Computed values

| Compound | Space group | Method | Formation energy per atom [eV atom⁻¹] |
|---|---|---|---|
| AlSrBaGe | Amm2 | GGA-PBEsol | -0.44 |
| AgEu₄As | Cmmm | r²SCAN+D3(BJ) | -0.64 |